First-principles data

compound  symmetry  functional  formation energy [eV atom⁻¹]
Hf2GeSiO8  I-4, No. 82  SevenNet-l3i5 (machine-learned potential)  -2.8